Co₂RuTa (space group P4/mmm, tetragonal)
functional: DFT (PBE)
N(E) within ~0.2 eV of E_F: 1.060 states/eV per atom
Fermi-surface average of v_F: 3.132 10⁵ m/s

ordered Hf₀.₂₅Zr₀.₇₅N (space group I4/mmm, tetragonal)
functional: r2SCAN meta-GGA
N(E) within ~0.2 eV of E_F: 0.305 states/eV per atom
Hill shear modulus: 161.0 GPa
E_VRH: 402.4 GPa
elastic constant C11: 570.8 GPa
elastic constant C12: 117.6 GPa
elastic constant C13: 117.8 GPa

Pt2In3 (space group P-3m1)
functional: DFT (PBEsol)
N(E) within ~0.2 eV of E_F: 0.225 states/eV per atom
free-carrier plasma energy averaged over all directions: 5.234 eV
ω_p (basal plane): 5.716 eV
c-axis Drude plasma frequency: 4.105 eV
ρ_0λ averaged over transport directions: 18.37 10⁻¹⁶ Ω m²
ρλ figure of merit for basal-plane transport: 15.67 10⁻¹⁶ Ω m²

platinum (Pt), pressurized to 3 GPa
functional: DFT (PBEsol)
N(E) within ~0.2 eV of E_F: 1.770 states/eV per atom
Fermi-surface average of v_F: 4.401 10⁵ m/s
free-carrier plasma energy averaged over all directions: 8.985 eV
ρ_0λ averaged over transport directions: 3.425 10⁻¹⁶ Ω m²
expt.: Pt (Fm-3m) at ambient pressure: plasma energy = 5.1 eV